| compound | space group | method | result |
|---|---|---|---|
| Sc<sub>4</sub>GeBiTe<sub>2</sub> | P2/m | r2SCAN+rVV10 | total DOS at the Fermi energy calculated with SOC 0.33 per eV per atom |
| MgZn2Al6 | C2/m | DFT (r2SCAN) | elastic modulus c<sub>46</sub> -0.8 GPa |
| CeMoN<sub>3</sub> | Pnma | DFT (r2SCAN) | small-sphere absorption in water over the 400–700 nm range 14 μm²/μm³; small-sphere absorption in water over the 700–1350 nm range 6.9 μm²/μm³ |
| BaIn<sub>11</sub>Ga | C2/m | DFT (r2SCAN) | elastic modulus c<sub>46</sub> -0.7 GPa |
| Li<sub>4</sub>GaF<sub>7</sub> | F-43m | r2SCAN shifted to the HSE06 gap | long-wavelength index of refraction 1.34; ε<sub>inf</sub> 1.81; refractive index at 589 nm 1.35; constringence 110; photon energy hν at the 1 per micron onset of direct absorption 9.05 eV; calculated onset energy in excess of the band gap E<sub>g</sub> 0.29 eV |
| MgRu<sub>2</sub>O<sub>6</sub> | P-31m | DFT (r2SCAN) | mean Ru spin moment together with the spin it induces in its surroundings 2.69 μB |
| LiRuSn<sub>4</sub> | I4/mcm | DFT (r2SCAN) | number of electrons in occupied 4d states per Ru atom 7.6; mean energy of the filled ruthenium 4d states measured from the Fermi level -2.04 eV; number of electrons in occupied 5s states per Sn atom 1.5; mean energy of the filled tin 5s states measured from the Fermi level -7.03 eV; number of electrons in occupied 5p states per Sn atom 2.6; mean energy of the filled tin 5p states measured from the Fermi level -3.11 eV |
| KCeThTe<sub>6</sub> | Amm2 | r2SCAN+rVV10 | NN Te–Te separation 2.93 Å; d<sub>NN</sub>(Th–Te) 3.16 Å; d<sub>NN</sub>(Ce–Te) 3.18 Å; d<sub>NN</sub>(K–Te) 3.60 Å |